Simulation summary

PBEsol+DMFT run on monoclinic MnBaAs2O8 [C2/m] (remark: not the ground state) finished: computed band gap = 2.3 eV
PBEsol run on trigonal Al2CrNb3C2 [P3m1] finished: K_0 = 186 GPa
HSE12+SOC run on SnNbTiHf, slab model of the (110) surface, approximately 12 Å thick, with Pb on the outermost Sn sites finished: electron work function = 4.4 eV
r2SCAN run on SnHg3Se4 [I-42m], (100) surface, 15.7 Å film finished: γ_surf = 0.2 J/m^2
r2SCAN run on monoclinic OsRu3P2O10 [C2/m] finished: mean bond length at the Os site for 6-fold coordination = 2.086 angstrom, mean bond length at the Ru site for 6-fold coordination = 2.090 angstrom
r2SCAN run on Sr2ZnGa3Al4 [P-4m2], neutral Sr vacancy, 40-atom cell finished: average outward movement of the atoms coordinating the defect site = -0.036 angstrom, maximum host-atom displacement = 0.112 angstrom
HSEsol run on ruthenium monoboride, slab model of the (10-10) surface, approximately 12 Å thick, with C on the outermost B sites finished: computed band gap = 0.0 eV
r2SCAN run on orthorhombic ruthenium diboride, lutetium-for-ruthenium substitution (LuRu), substitution level 1/8 finished: a = 2.888 angstrom, length of lattice vector b = 4.656 angstrom, cell length c = 4.130 angstrom, ⟨d_NN⟩ (dopant site, 8-fold coordination) = 2.347 angstrom, change in average atomic volume = 3.268 %
r²SCAN+D4 run on (1 1 0)-oriented orthorhombic GaInNAs surface [Pmc2_1], 16.4 Å slab finished: electron affinity = 4.7 eV
PBEsol run on Sc2InAlN4 [P4/mmm], (110) surface, 6.7 Å film finished: γ_surf = 1.0 J/m^2
PBEsol run on orthorhombic Al2In2PSbAs2 [Cmm2] finished: conduction-band effective mass = 0.06 m_0
PET-OMat-S (machine-learned potential) run on CrIn2Se4 [Imma] finished: ΔH_f = -0.5 eV/atom
SevenNet-0+D3(BJ) (machine-learned potential) run on triclinic TeSeF [P-1] (remark: doubtful: it relaxed to a cell whose proportions differ from the given one's by over 8%) finished: ΔH_f = -0.8 eV/atom
PBEsol run on (1 0 1)-oriented tetragonal CuNiZr4 surface [P4/mcc], 8.0 Å slab finished: mean density of states in a window of roughly ±0.2 eV centred on E_F = 1.235 states/eV per atom
r2SCAN run on tetragonal Ca5Ba4 [I4/mmm], lanthanum-for-barium substitution (LaBa), substitution level 1/12 finished: mean density of states in a window of roughly ±0.4 eV centred on E_F = 1.468 states/eV per atom
HSE06 run on (0 1 0)-oriented rhombohedral HgCd4S3Se2 surface [R3m], 6.3 Å slab finished: computed band gap = 2.3 eV
r²SCAN+D3(BJ)-ATM run on Cd3Zn5S5Se3 [Pm], Bi substituting for Zn (site 3 of 5), 1 in 10 finished: net μ_spin per cell = 1 μ_B, maximum atom-resolved spin moment = 0.305 μ_B
HSE06 run on MgCd4Zn3S8 [Pm], In substituting for Cd (site 3 of 4), 1 in 8 (remark: doubtful: it includes the strain energy of another functional's geometry) finished: substitution energy = 1.3 eV
HSE06 run on monoclinic AgNaRbSb [P2_1/m], neutral native rubidium interstitial (Rb_i), relative to the pure elements, supercell of 32 atoms (remark: doubtful: it includes the strain energy of another functional's geometry) finished: ΔE_f = 1.6 eV
MACE-MPA-0 (machine-learned potential) run on (0 1 0)-oriented monoclinic tantalum dioxide surface [P2_1/c], 7.2 Å slab finished: γ_surf = 1.0 J/m^2
N12 run on orthorhombic ScLaC [Pmmn], neutral nitrogen at an interstitial site (N_i), 36 atoms per supercell finished: mean density of states in a window of roughly ±0.4 eV centred on E_F = 0.923 states/eV per atom
HSE06 run on (1 0 0)-oriented tetragonal SnGeSi4 surface [I-4m2], 8.0 Å film with H-terminated surfaces finished: computed band gap = 1.5 eV
HISS+SOC run on monoclinic ordered MoSe1.5Te0.5 [C2/m], nanosheet, 1 ML finished: conduction-band effective mass = 0.47 m_0
LDA run on (1 1 0)-oriented monoclinic Cr2Mg2O7 surface [C2/m], 4.9 Å slab finished: maximum atom-resolved spin moment = 0.947 μ_B